Simulation summary

DFT (PBEsol) predicts that rhombohedral Ca4ZrO6 (R-3c) has a density of 3.885 g/cm3, an average nearest-neighbor distance ⟨dNN⟩ of 2.175 angstrom, a unit cell dimension a of 9.491 angstrom, a lattice parameter c of 11.42 angstrom and an average distance from the Ca site to its first coordination shell of 2.534 angstrom.
DFT (PBE) predicts that tetragonal BaSnHf2O6 (P4/mmm) has a density of 8.140 g/cm3, an average nearest-neighbor distance ⟨dNN⟩ of 2.249 angstrom, a unit cell dimension a of 4.167 angstrom, a lattice parameter c of 8.329 angstrom and a ⟨d⟩ from the Sn site to its 12 NNs of 2.939 angstrom.